Computed values

CaBSi (P-6m2), (11-20) surface, 10.6 Å film | DFT-r2SCAN | surface energy 1.51 J m⁻²
LiBa4Ta3O12 (Im-3m), neutral O vacancy (5-fold site), 40-atom cell | DFT-HSE06 | computed maximum gap around the Fermi energy 2.998 eV | computed HOMO-LUMO energy gap ΔEHL 0.000 eV | maximum local spin moment 0.204 μB
cubic BiRb3 | DFT-r2SCAN | volume 45.6 Å³/atom
Mo2Se3Te (P3m1), In_Mo (next to 3 Se and 3 Te), 1 of 8 replaced | rev-vdW-DF2 | substitution energy 3.62 eV